{"compound": "La5Ni4Cu2In11", "space_group": "Cmmm", "method": "DFT (r2SCAN)", "density [g/cm³]": 7.86, "energy above competing phases [meV/atom]": 15, "cohesive energy [eV/atom]": 3.78, "states at Fermi level [per eV per atom]": 0.40}
{"compound": "monoclinic PtTeI2", "space_group": "P21/m", "system": "(110) slab", "method": "r2SCAN+rVV10", "surface energy [J/m²]": 0.25}
{"compound": "hexagonal AlHf3N2", "space_group": "P63/mmc", "system": "spin-orbit: if heavy", "method": "the Boltzmann equation for a metal (r2SCAN, scaled by Ziman's formula, with PBEsol's spin-orbit correction)", "phonon-limited resistivity at 77 K by Ziman's formula in r2SCAN, with any correction for spin-orbit coupling [μΩ cm]": 6.89}
{"compound": "MgCd2ZnSe4", "space_group": "I-4", "method": "G₀W₀@r2SCAN", "calculated band gap by G0W0 to which the spectrum is moved [eV]": 2.58, "calculated band gap by G0W0 [eV]": 2.58}
{"compound": "BaSnSb2", "space_group": "Pnma", "system": "element: Sn", "method": "r2SCAN+rVV10, harmonic", "root-mean-square displacement of Sn along one axis at 298 K by r2SCAN with dispersion forces [Å]": 0.1262}
{"compound": "monoclinic PbGeTe2", "space_group": "Pm", "system": "(001) slab", "method": "r2SCAN+rVV10", "surface energy [J/m²]": 0.38}
{"compound": "orthorhombic Cu2ZnSiTe2S2", "space_group": "Fmm2", "method": "hybrid DFT (HSE06)", "net magnetic moment [μB per atom]": 0.00}
{"compound": "orthorhombic Ca2MoO4", "space_group": "Pbam", "method": "hybrid DFT (HSE06)", "remark": "the magnetic order is undecided", "largest atomic moment [μB]": 1.08, "magnetisation [T]": 0.26, "lead of parallel spins over the best other order [meV per magnetic atom]": 1}
{"compound": "AgPd3S4", "space_group": "P42/m", "method": "r2SCAN+rVV10", "density [g/cm³]": 6.38, "energy above competing phases [meV/atom]": 23, "cohesive energy [eV/atom]": 3.94, "states at Fermi level [per eV per atom]": 0.27}
{"compound": "X2-Sc2SiO5", "space_group": "C2/c", "method": "r2SCANh", "net magnetic moment [μB per atom]": 0.00}
{"compound": "trigonal NaSbTeO6", "space_group": "P-31c", "method": "DFT (r2SCAN)", "lattice thermal conductivity in its best direction at 300 K by the Boltzmann equation in r2SCAN [W/(m K)]": 17.75}
{"compound": "trigonal Ta2N", "space_group": "P-3m1", "method": "DFT (r2SCAN)", "shear modulus [GPa]": 119, "Young's modulus [GPa]": 314, "measured": "Ta2N (P63/mmc): Young's modulus 400 GPa (film, vacuum annealed at 600 C, on sapphire, nanoindentation)"}
{"compound": "Ca2P2Se6", "space_group": "P21/c", "method": "DFT (r2SCAN)", "density [g/cm³]": 4.04, "energy above competing phases [meV/atom]": -81, "cohesive energy [eV/atom]": 3.67}
{"compound": "monoclinic La2O2(SO4)", "space_group": "C2/c", "method": "DFT (r2SCAN)", "bulk modulus [GPa]": 111}
{"compound": "rhombohedral ZrNb3C4", "space_group": "R-3m", "method": "DFT (r2SCAN)", "resistivity at 300 K of a square wire 8 nm wide in r2SCAN, with any correction for spin-orbit coupling [μΩ cm]": 49.1, "Drude lifetime of the electrons at 300 K in r2SCAN, with any correction for spin-orbit coupling [fs]": 4.5, "phonon-limited resistivity at 77 K by Ziman's formula in r2SCAN, with any correction for spin-orbit coupling [μΩ cm]": 4.16, "plasma energy in r2SCAN, with any correction for spin-orbit coupling [eV]": 5.60, "rise of the phonon-limited resistivity with temperature at 300 K in r2SCAN, with any correction for spin-orbit coupling [% per K]": 0.414, "ratio of the highest to the lowest resistivity by direction in r2SCAN, with any correction for spin-orbit coupling": 1.02}
{"compound": "orthorhombic ordered TiGe0.5Si1.5", "space_group": "Pmmn", "method": "DFT (r2SCAN)", "resistivity at 300 K of a square wire 8 nm wide in r2SCAN, with any correction for spin-orbit coupling [μΩ cm]": 33.2, "Drude lifetime of the electrons at 300 K in r2SCAN, with any correction for spin-orbit coupling [fs]": 28.1, "phonon-limited resistivity at 77 K by Ziman's formula in r2SCAN, with any correction for spin-orbit coupling [μΩ cm]": 1.39, "plasma energy in r2SCAN, with any correction for spin-orbit coupling [eV]": 2.97, "rise of the phonon-limited resistivity with temperature at 300 K in r2SCAN, with any correction for spin-orbit coupling [% per K]": 0.425, "ratio of the highest to the lowest resistivity by direction": 3.32}